According to r2SCAN, KCoNpN3 (P-1, #2) has an E_f of -0.68 eV atom⁻¹.